We ran LDA on TaNb$_2$V$_2$ in Cmcm, #63 (remark: doubtful: it includes the strain energy of another functional's geometry) and found that its enthalpy of mixing ΔH$_{mix}$ from the I4/mmm end members Ta$_3$V$_2$ and Nb$_3$V$_2$ is 4.528 meV/atom.